## Mg4SiGeSe8 (F-43m)
r2SCAN results
cell volume per atom: 23 Å³/atom